Computed values

Crystal; Symmetry; Case; Functional; Remark; Result; measured
Zr3N2O3; Cmcm; (001) plane strained biaxially by +1.2%; PBE; -; m_e* 0.94 m_e; -
SnGeSe4; P2/m; +3% biaxial strain in the (100) plane, other dimensions held; PBE+D3(BJ); doubtful; "density of electronic states g(E) within roughly 0.2 eV on either side of the Fermi level 0.152 states/eV per atom; strain energy 17.32 meV per atom"; -
ordered SnS0.5Se0.25Te0.25; C2/m; -; r²SCAN; -; ΔH_f -0.35 eV/atom; -
B4N3As; Pmm2; -; LDA; -; density of electronic states g(E) within roughly 0.2 eV on either side of the Fermi level 0.056 states/eV per atom; -
Na2Zn2CSe; P4mm; -; RPBE+D3; -; m_e* 0.13 m_e; -
C3Si2; R3m; +1.5% biaxial strain in the (0001) plane; PBEsol; -; m_e* 0.41 m_e; -
Ti2SO; Imm2; -; PBEsol; -; longest O bond length in the first coordination shell 2.195 Å; -
CaCu2O2; I41/amd; -; PBE; -; "a 5.338 Å; c-axis lattice parameter 9.504 Å; crystal density 4.885 g/cm3; average nearest-neighbor distance 1.941 Å; shortest Cu–neighbor distance in the first coordination shell 1.859 Å; longest Cu bond length in the first coordination shell 1.859 Å"; -
CdZnGeO4; Imma; on the lattice of CdZnSiO4; WC; -; theoretical bandgap 0.62 eV; -
ordered PdGe0.5Si0.5; P4mm; -; PBE; -; V/N 15.5 Å³ per atom; -
Ag2CuAl; I-4m2; -; EAM (force field); -; "G_Hill 37.74 GPa; VRH-averaged elastic modulus E 102.7 GPa; elastic stiffness constant C11 151.8 GPa; elastic stiffness constant C12 111.8 GPa; elastic stiffness constant C13 107.0 GPa; elastic stiffness constant C33 154.2 GPa"; -
Sr3Zr2NbO9; P-3m1; +1.5% [11-20] uniaxial strain; PBE; doubtful: the cell may not be fully relaxed; "average nearest-neighbor distance 2.213 Å; shortest Sr–neighbor distance in the first coordination shell 2.875 Å; longest Sr bond length in the first coordination shell 2.976 Å"; -
zinc-blende InSb; F-43m; -; PBEsol; -; "empirically estimated Vickers hardness 3.037 GPa; longitudinal acoustic velocity (polycrystalline average) 3.502 km s⁻¹; aggregate shear-wave velocity V_S 1.884 km s⁻¹; θ_D^el 192.1 K"; microindentation hardness = 220 kgf/mm², longitudinal speed of sound = 3.4 km/s, transverse speed of sound = 1.91 km/s (293 K), Debye temperature = 200 K (calorimetric, limit at 0 K)
ordered In0.25Ga0.375Al0.375N; Pm; (001) biaxial strain, ε_∥ = -1.5%, ε_⊥ = 0; PET-OMAD-S (machine-learned potential); -; "strain energy 7.038 meV per atom; half-trace of the in-plane stress tensor (compression negative) -6.486 GPa"; -
BaTiO3; Amm2; (001) plane strained biaxially by -1%; optB88-vdW; -; "strain energy 3.097 meV per atom; half-trace of the in-plane stress tensor (compression negative) -3.516 GPa"; -
In3Ga3S2Se4; Cm; [100] axis strained by -3%, remaining dimensions unchanged; LDA; -; "orientationally averaged effective hole mass (harmonic average) 0.130 m_e; strain energy 3.276 meV per atom; uniaxial normal stress (compression negative) -1.551 GPa"; -
HfZr2WF12; R-3m; +1.5% uniaxial strain along [1-100]; LDA; -; "c-axis lattice parameter 23.78 Å; crystal density 4.889 g/cm3; average nearest-neighbor distance 2.017 Å; shortest W–neighbor distance in the first coordination shell 2.017 Å; longest W bond length in the first coordination shell 2.022 Å; average transverse strain -0.802 %"; -
SrCaHfZrO6; F-43m; -; PBEsol; -; ΔH_f -3.35 eV/atom; -
Cs3FeZn2F9; P6_3/mmc; -; PBE+U; -; net spin moment 0.27 μ_B/atom; -
CoCu; Cmmm; at p = 6 GPa; PBEsol; -; "a 2.593 Å; unit-cell parameter b 4.008 Å; c-axis lattice parameter 4.132 Å; crystal density 9.472 g/cm3; average nearest-neighbor distance 2.387 Å; mean Cu-site bond distance (CN = 8) 2.413 Å"; -
ordered Mo0.875W0.125; Im-3m; -1% [001] uniaxial strain; r²SCAN+rVV10; doubtful; density of electronic states g(E) within roughly 0.2 eV on either side of the Fermi level 0.489 states/eV per atom; -
BeZn3S3Se; P3m1; -; PBEsol; -; V/N 18.7 Å³ per atom; -
TaSi5C6; P31m; -; GFN1-xTB (tight binding); -; "elastic stiffness constant C33 360.9 GPa; elastic stiffness constant C44 71.76 GPa; VRH Poisson's ratio 0.310; longitudinal acoustic velocity (polycrystalline average) 8.001 km s⁻¹; aggregate shear-wave velocity V_S 4.201 km s⁻¹; θ_D^el 614.5 K"; -
Mn2SiO4; I-42m; -; LDA; not the ground state; m_e* 0.40 m_e; -